At the DFT (PBEsol) level, Ag at the Σ11 (332)[1-10] symmetric tilt grain boundary in fcc Cu (solute coverage 0.83 atoms/nm²) (remark: the same calculation in r2SCAN missed its lab check) shows a segregation energy from its most stable site in bulk Cu (negative if bound) (most stable site) of -0.45 eV.